Calculated properties

Compound, Symmetry, System, Method, Remark, Result
InAlP₂, P4̄m2, P antisite on the In site (P_{In}), r2SCAN with HSE06 band edges, -, unpaired electrons (charge +2) 0.00; unpaired electrons (charge +1) 1; unpaired electrons (charge 0) 0.00; unpaired electrons (charge -1) 1; unpaired electrons (charge -2) 0.00
Ru2Ge3, Pbcn, "(100) surface, ending in Ge over Ge and Ru, from the bulk band edges", DFT-HSE06, -, ionization energy 4.7 eV
Sn₆SiO₈, F4̄3m, "vacancy on the O sublattice (V_{O}), site 16e at 0.9 0.9 0.9", DD-RSH-CAM, "The perfect crystal gains by a distortion that a defect or a carrier set off in another calculation, so it is probably unstable at 0 K, and these numbers are for the undistorted form", transition level above valence band (+2/+1) 1.17 eV; transition level below conduction band (+2/+1) 1.52 eV; transition level above valence band (+1/0) 1.43 eV; transition level below conduction band (+1/0) 1.27 eV; transition level above valence band (0/-1) 2.20 eV; transition level below conduction band (0/-1) 0.49 eV
zinc oxide, -, zinc divacancy (V_{Zn}–V_{Zn}), DFT-r2SCAN, v_Zn–v_Zn(-4) may not be converged, binding energy (positive if they attract) (v_Zn(-2) + v_Zn(-2) → v_Zn–v_Zn(-4)) -1.40 eV
SrSi₇P₁₀, P1, "vacancy on the P sublattice (V_{P}), site 1a at 0.55 0.16 0.91", r2SCAN with HSE06 band edges, -, emission width at 300 K (hole capture at charge 0) 0.29 eV
(100) L21 Co₂TaGa surface, -, "outermost layer a half-occupied layer of Co, subsurface TaGa", DFT-r2SCAN, -, surface energy 3.1 J/m2
rock-salt LaTe, Fm-3m, "(100) surface, ending in LaTe over LaTe", r2SCAN+rVV10, -, outer atoms move out from slab middle (La) -0.21 Å; outer atoms move out from slab middle (Te) 0.25 Å
Ge₀.₉₇₃C₀.₀₂₇, Fd3̄m, disordered solid solution, DFT-HSE06, -, "gaps to the conduction edge at other points (L) 0.74 eV; gaps to the conduction edge at other points (near k = (0.72, 0, 0)) 1.16 eV"
(001) YAgSn₂Se₄ surface, P2/m, "outermost layer a half-occupied layer of Sn, subsurface 2 Se", r2SCAN+rVV10, -, surface energy 0.3 J/m2
MgHg₃Te₄, P4̄3m, vacancy on the Te sublattice (V_{Te}), DFT-HSE06, further charges may be stable, transition level above valence band (+2/0) 0.68 eV; transition level below conduction band (+2/0) 0.09 eV
ZnSiAsP, I4̄2d, disordered solid solution, DFT-r2SCAN, -, volume 20 Å³/atom
Ba₃(BO₃)P, P6₃/mmc, "P antisite on the B site (P_{B}), in the growth that favours it most", r2SCAN with HSE06 band edges, further charges may be stable, formation energy with Fermi level at valence band top (charge +1) 1.08 eV; formation energy with Fermi level at valence band top (charge 0) 0.71 eV
Janus SnSeS, P3m1, "F on S's site, in the growth that favours it most", r2SCAN+rVV10 with HSE06 band edges, further charges may be stable, formation energy with Fermi level at valence band top (charge +1) -0.37 eV; formation energy with Fermi level at valence band top (charge -1) 2.52 eV
Zn₂SnSiN₄, Pmn2₁, Ni substituting for Sn (Ni_{Sn}), r2SCAN with HSE06 band edges, further charges may be stable, emission width at 300 K (electron capture at charge 0) 0.34 eV
BaAsSe3, P21/c, "F on Se's site, site 4e at 0.13 0.19 0.95", DFT-HSE06, -, transition level above valence band (+1/-1) 1.03 eV; transition level below conduction band (+1/-1) 1.39 eV
Ge₂SiO₆, C2/c, excess electron self-trapped as a small polaron, DFT-r2SCAN, -, trapping energy 0.04 eV; level below conduction band 2.36 eV; distortion energy 2.32 eV; hopping barrier 0.04 eV